First-principles data

At the r2SCAN+rVV10 level, InSbTe3 [R3m] shows a bulk modulus K of 30 GPa.
According to r2SCAN+U, Ca3YMn3O3(BO3)4 [Pm, No. 6] has an enthalpy of formation of -2.88 eV/atom.
According to r2SCAN+rVV10, NaCdCl3 [Pnma, No. 62] has an enthalpy of formation of -1.65 eV/atom.
According to PBEsol, with HSE06's band energies, Cd3BeSe4 [P-43m, No. 215] has an acoustic-phonon contribution to the hole resistivity, to the nearest 5% of 5 %, a hole transport relaxation time τh of 18 fs, a hole mobility along the highest-mobility axis (full matrix elements) of 26 cm2/V·s, a thermopower magnitude at a hole density of 10¹⁸ cm⁻³ from the same model of 550 μV K⁻¹, a valence-band DOS mass m*_DOS based on HSE06 band energies of 1.99 mₑ and a μ(m*_DOS/m0)^(3/2) for holes of 73 cm2/V·s.
At the PBEsol+DMFT at 600 K with no U on the anions level, CaFeTeO6 [P312, No. 149] shows a photon energy at α = 5 × 10⁴ cm⁻¹ for an insulator in DMFT of 1.9 eV, a DMFT absorption coefficient at 633 nm of 6.2 per μm, a DMFT reflectance at 633 nm of 21 %, a paramagnetic-phase gap from DMFT optics of 0.4 eV and a solar absorptance αs of the 200 nm insulating film (DMFT) of 54 %.
At the r2SCAN meta-GGA level, the (131) surface plane of Sc6SiSe5 [C2/m, No. 12] shows a surface energy per unit area of 0.63 J/m2.
At the r2SCAN meta-GGA level, the (01-12) surface plane of Na9ScMo6O24 [R-3, No. 148] shows a surface energy per unit area of 0.43 J/m2.
According to r2SCAN meta-GGA, NbMn2Ni9 [P4/mmm, No. 123] has a D_calc of 8.79 g/cm^3, an E_hull (compound itself excluded from the hull) of 36 meV/atom, a cohesive energy (E_coh) of 4.76 eV/atom and a D(EF) of 0.60 per eV per atom.
According to Boltzmann equation in r2SCAN, with N's mass set to 5.4, GaAl2N3 [Cmc21, No. 36] (temperature: 300, mass of: N, mass: 5.4) has an off-diagonal share of the phonon thermal conductivity at 300 K from r2SCAN Boltzmann transport with one atomic species assigned a different mass of 0.06 %, a four-phonon contribution to the total scattering rate of heat-carrying phonons at 300 K with one element's mass modified (BTE, r2SCAN) of 1.4 %, a κ-weighted median phonon MFP at 300 K with mass substitution on one element (Boltzmann transport, r2SCAN meta-GGA) of 956.7 nm, a BTE-calculated LTC along the a axis at 300 K using r2SCAN with one element assigned a different mass of 159.04 W/mK, a b-axis lattice thermal conductivity at 300 K (BTE, r2SCAN) with the atomic mass of one element changed of 163.31 W/mK and a phonon thermal conductivity in the c direction at 300 K from the BTE with r2SCAN force constants and one element assigned a different mass of 174.82 W/mK.
At the r2SCAN meta-GGA level, the (11-26) surface of La2MgNi9 [R3m] shows a surface energy per unit area of 1.60 J/m2.
According to r2SCAN meta-GGA, the (010) surface of Sc5Se5S [C2/m] has a surface energy per unit area of 0.45 J/m2.
At the Meep, on r2SCAN level, KBa2Nb3O9 [P-3m1, No. 164] shows a wire-grid polarizer extinction ratio at 365 nm of 0.4 dB and a pass-axis transmittance of the wire grid at 365 nm of 95 %.
At the r2SCAN meta-GGA level, the (013) surface plane of Ni2Rh [Immm, No. 71] shows a surface energy per unit area of 2.08 J/m2.
According to HSE06+D3, AlSbSe3 [Cmc21, No. 36] has a magnetic moment per atom of 0.00 μB per atom.
According to r2SCAN meta-GGA, the (001) surface plane of Sr2PdO3 [Immm, No. 71] has an ionization energy of 2.98 eV.
At the r2SCAN+U with independent particles and r2SCAN+U's gap, where absorption reaches 1 per μm level, CuV5O12 [C2, No. 5] shows a photon energy at which the absorption coefficient reaches 1 μm⁻¹ of 0.82 eV.
According to r2SCAN meta-GGA, Co4Ni7Cu [P-3m1, No. 164] has a bulk modulus K of 217 GPa.
According to r2SCANh, Na3LaO3 [Pm-3m, No. 221] has a static εr of 11.9.
According to BSE on r2SCAN, BaZrN2 [P4/nmm, No. 129] has a X-ray linear dichroism (XLD) at the nitrogen K edge of 1.55 Mb and a BSE core-exciton binding energy of the first N K-edge peak of -0.8 eV.
According to G0W0@r2SCAN, Li2Pd2Ge [R-3m, No. 166] has a G0W0 electron lifetime at 2 eV of 6.3 fs, a G₀W₀ IMFP for 2 eV electrons of 6.5 nm, a G₀W₀ IMFP for 5 eV electrons of 1.5 nm, a τh at 2 eV (G₀W₀) of 9.8 fs and an inelastic mean free path (IMFP) of 2 eV holes from G₀W₀ of 2.5 nm.
According to r2SCAN meta-GGA, ScHf3Zr2 [P-62m, No. 189] has an enthalpy of formation of 0.00 eV/atom.
According to r2SCAN+rVV10, Ta3Ni7 [P-1, No. 2] has a magnetic moment per atom of 0.00 μB per atom.
According to r2SCAN meta-GGA, B2 nickel monoaluminide has an electrical resistivity due to phonon scattering at 300 K in the direction of highest conductivity (r²SCAN plus any spin-orbit coupling correction) of 5.48 μΩ·cm.
According to DFT-LDA, platinum digermanide (PtGe2) [Pnnm, No. 58] has an elastic shear modulus of 61 GPa and an E of 160 GPa.